Calculated properties

compound, space group, theory, result
ScCo4Ru, F-43m, DFT (r2SCAN), avg. Bader charge (Sc) 1.57 e; avg. Bader charge (Co) -0.25 e; avg. Bader charge (Ru) -0.56 e
PbNb2O6, R3, DFT (r2SCAN), avg. Bader charge (Pb) 1.47 e; avg. Bader charge (Nb) 2.87 e; avg. Bader charge (O) -1.20 e
Zn2PdSr8, #12, r²SCAN+rVV10, avg. Bader charge (Sr) 0.74 e; avg. Bader charge (Pd) -2.30 e; avg. Bader charge (Zn) -1.80 e
Zn2Ra2Sb2O, #194, r²SCAN+rVV10, avg. Bader charge (Ra) 1.40 e; avg. Bader charge (Zn) 0.46 e; avg. Bader charge (Sb) -1.17 e; avg. Bader charge (O) -1.38 e
double perovskite TaNdSr2O6, -, DFT (r2SCAN), avg. Bader charge (Sr) 1.61 e; avg. Bader charge (Nd) 2.17 e; avg. Bader charge (Ta) 3.01 e; avg. Bader charge (O) -1.40 e
Cs2AgSe6, P-1, r²SCAN+rVV10, avg. Bader charge (Cs) 0.80 e; avg. Bader charge (Ag) 0.34 e; avg. Bader charge (Se) -0.32 e
MnZr4Te8, C2/m, r²SCAN+rVV10, avg. Bader charge (Mn) 0.90 e; avg. Bader charge (Zr) 1.69 e; avg. Bader charge (Te) -0.96 e
LaY11, P6/mmm, DFT (r2SCAN), avg. Bader charge (La) -0.02 e; avg. Bader charge (Y) 0.00 e
K2LiNpSe4, P2/m, r²SCAN+rVV10, avg. Bader charge (K) 0.79 e; avg. Bader charge (Li) 0.91 e; avg. Bader charge (Np) 1.89 e; avg. Bader charge (Se) -1.09 e
PbMo3(BO3)4, C2, r²SCAN+U, avg. Bader charge (Pb) 1.51 e; avg. Bader charge (Mo) 2.20 e; avg. Bader charge (B) 2.42 e; avg. Bader charge (O) -1.48 e
Zn3Fe4Mo6O24, P-1, r²SCAN+U, avg. Bader charge (Zn) 1.42 e; avg. Bader charge (Fe) 1.56 e; avg. Bader charge (Mo) 2.69 e; avg. Bader charge (O) -1.11 e
Pt4TiY2Si3, #115, DFT (r2SCAN), avg. Bader charge (Y) 1.81 e; avg. Bader charge (Ti) 1.46 e; avg. Bader charge (Pt) -1.74 e; avg. Bader charge (Si) 0.63 e
MnNi2PdN, P4/mmm, DFT (r2SCAN), avg. Bader charge (Mn) 1.11 e; avg. Bader charge (Ni) 0.44 e; avg. Bader charge (Pd) -0.61 e; avg. Bader charge (N) -1.37 e
CaNiSb, I41md, DFT (r2SCAN), avg. Bader charge (Ca) 1.42 e; avg. Bader charge (Ni) -0.54 e; avg. Bader charge (Sb) -0.88 e
Tc2OsO8, #164, r²SCAN+rVV10, avg. Bader charge (Os) 2.12 e; avg. Bader charge (Tc) 2.48 e; avg. Bader charge (O) -0.88 e
In6Ir6Sr, #71, DFT (r2SCAN), avg. Bader charge (Sr) 1.35 e; avg. Bader charge (Ir) -0.84 e; avg. Bader charge (In) 0.61 e
La4ZrSn3, I4/mcm, DFT (r2SCAN), avg. Bader charge (La) 1.15 e; avg. Bader charge (Zr) 0.74 e; avg. Bader charge (Sn) -1.78 e
KMnCl3 (potassium manganese chloride), #62, r²SCAN+U, avg. Bader charge (K) 0.87 e; avg. Bader charge (Mn) 1.46 e; avg. Bader charge (Cl) -0.77 e
Y6CoPt2, P21/c, DFT (r2SCAN), avg. Bader charge (Y) 1.27 e; avg. Bader charge (Co) -2.19 e; avg. Bader charge (Pt) -2.73 e
SnTiK2O4, #59, DFT (r2SCAN), avg. Bader charge (K) 0.83 e; avg. Bader charge (Ti) 2.18 e; avg. Bader charge (Sn) 1.37 e; avg. Bader charge (O) -1.30 e
ZrCuAg2, Pmm2, DFT (r2SCAN), avg. Bader charge (Zr) 1.24 e; avg. Bader charge (Cu) -0.55 e; avg. Bader charge (Ag) -0.35 e
SnSc2Te4, #12, r²SCAN+rVV10, avg. Bader charge (Sc) 1.69 e; avg. Bader charge (Sn) 0.78 e; avg. Bader charge (Te) -1.04 e
ordered Ta1.5Nb1.5Rh, #25, DFT (r2SCAN), avg. Bader charge (Ta) 0.56 e; avg. Bader charge (Nb) 0.65 e; avg. Bader charge (Rh) -1.82 e
MgBa4Sb3O12, #229, DFT (r2SCAN), avg. Bader charge (Ba) 1.59 e; avg. Bader charge (Mg) 1.77 e; avg. Bader charge (Sb) 2.82 e; avg. Bader charge (O) -1.38 e